hexagonal aluminum nitride (AlN) (P63mc), V_N at the c-type threading screw dislocation, b = [0001], u = [0001], lowest-energy core of those found, linear defect density 1/(10.0 Å); DFT-r2SCAN (remark: this method missed its lab check in Si); Eb to the dislocation (Eb > 0 attractive), EF − E_VBM = 1.18 eV 3.65 eV; Eb to the dislocation (Eb > 0 attractive), EF − E_VBM = 3.33 eV 4.73 eV
bare Cu(111) surface, reaction C5H7O2* + H2O → Hacac + OH* at a full inhibitor layer of acetylacetone (enol) (bound by Hacac → C5H7O2* + ½ H2; 2.7 per nm²), cell footprint 1.48 nm²; r²SCAN+rVV10 (remark: this method missed its lab check on layers' densities and losses; from a constrained structure, not a true saddle; includes a rearrangement of the surface); activation barrier from the adsorbed state 0.68 eV
amorphous In-Ga-Zn oxide (In:Ga:Zn = 3:1:1), O atom (bonded to 3 In and 1 Ga; 2.01 Å from the defect) at interstitial H (charge -1; as a hydroxyl; nearest metals Zn at 2.3 Å, Zn at 2.5 Å, In at 2.5 Å, In at 2.8 Å and Ga at 3.0 Å); DFT-r2SCAN (remark: such values missed their lab check; a learned potential made the glass; metals trap two of the electrons, and in HSE06 such forms are almost never as stable as charge +1; includes a lasting rearrangement of the glass); ¹⁷O quadrupolar coupling constant C_Q 1.50 MHz; electric field gradient asymmetry parameter 0.88
Zn at the coincidence-site-lattice (CSL) interface of Cu(111) and trigonal Ta2N(0001) with Ta termination, one impurity atom per 0.72 nm², near-coincidence match of 13:9 surface cells, in-plane rotation 13.9°, misfit accommodated by straining Ta2N -1.2% and -1.2%; RPBE (remark: the same calculation in r2SCAN missed its lab check; an idealized interface, with no sites tried inside the Ta2N; the conductor would break within itself first); Rice-Wang change in work of separation per solute atom, solute on the Ta2N fracture surface (negative if embrittling) -0.06 eV
hydroxylated monoclinic ZrO2(-111) with 4.5 bridging OH nm⁻², reaction Ru(chd)(CO)3 → RuC9H8O3* (in which its C bonds to the surface's O; Ru(chd)(CO)3 = tricarbonyl(1,3-cyclohexadiene)ruthenium), cell footprint 1.33 nm², gas pressure set to 10 Pa; transition-state theory on ωB97M-V//r²SCAN+rVV10 (remark: r2SCAN+rVV10 missed its lab check on sticking probabilities; the product can fall back, so it assumes a further step that takes 1 s; with estimated vibrations); log10 of the site-normalized net reaction rate in s⁻¹ at 150 °C, with competing channels neglected -11.9; log10 of the site-normalized net reaction rate in s⁻¹ at 250 °C, with competing channels neglected -12.7; log10 of the site-normalized net reaction rate in s⁻¹ at 350 °C, with competing channels neglected -13.3; log10 of the site-normalized net reaction rate in s⁻¹ at 450 °C, with competing channels neglected -13.7
γ-indium monoselenide, Cl_{i} center; DD-RSH-CAM (remark: a lower state may be missing; this method missed its lab check); maximum stable charge state, q_max 1 e; lowest stable defect charge state -1 e
splitting in aqueous solution, by the F⁻ anion with the NH4⁺ cation, of the Si–N bond in the Si(NH2)3-NH2 cluster used to model silicon nitride, 3 more waters included explicitly, 1 mol dm⁻³ etchant with its components already associated, proceeds associatively, not by the lowest path found; LC-ωPBE-D3(BJ)/SMD//B3LYP-D4 (remark: this method missed its lab check; ωB97M-V's Si-N barriers are far below those from measured etch rates); activation free energy at 25 °C (largest rise from the reactants or any earlier minimum) 44.2 kJ mol⁻¹
monoclinic hafnium oxide (P21/c), Hf_{i} center, overall spin moment 0 μB when the defect charge is +2, 1 μB when it is +1; HISS (remark: a lower electronic state was found; such values missed their lab check); structural relaxation energy of the q = +2 state from the atomic positions of the q = +1 state 0.85 eV; Huang–Rhys factor S for relaxation in charge state +2 from the geometry of charge state +1 24; accepting-mode phonon energy ħΩ for charge state +2, along the +2/+1 configuration coordinate 28 meV; structural relaxation energy of the q = +1 state from the atomic positions of the q = +2 state 0.83 eV; Huang–Rhys factor S for relaxation in charge state +1 from the geometry of charge state +2 23; accepting-mode phonon energy ħΩ for charge state +1, along the +2/+1 configuration coordinate 28 meV
gaseous tBuI, name: tert-butyl iodide; binary-encounter-Bethe (BEB) theory on Hartree-Fock orbitals with an ωB97M-V threshold (remark: not checked against measurements); total electron-impact ionization cross section Q_ion(10 eV) 0.560 Å²; total electron-impact ionization cross section Q_ion(12 eV) 1.69 Å²; total electron-impact ionization cross section Q_ion(15 eV) 3.53 Å²; total electron-impact ionization cross section Q_ion(20 eV) 7.12 Å²; total electron-impact ionization cross section Q_ion(30 eV) 12.0 Å²; total electron-impact ionization cross section Q_ion(50 eV) 15.7 Å²
cubic rhodium aluminide (RhAl) (Pm-3m), freestanding 3.01 nm thick membrane with (111) surface orientation, made, 35-layer slab, Al-terminated on both sides; RPBE on rescaled r²SCAN geometries (remark: this method missed its lab check on elements' work functions); WF 4.49 eV
*CH3CH2CH2CH3 → *CH3CH2CH2CH2 + *H over Co(0001); optB88-vdW//rev-vdW-DF2 (remark: not checked against measurements); ΔEr (each adsorbed species calculated separately) 0.18 eV
Ga-Zn-O in the amorphous phase (Ga:Zn at. ratio 1:5), nearest metal to an H on metal at an O vacancy holding one H (charge +1); LAK ΔSCF on r²SCAN geometries (remark: not checked against measurements; a learned potential made the glass; some sites include a lasting rearrangement of the glass); Zn 2p ΔBE spread (1σ over the 4 selected sites that are Zn) 0.31 eV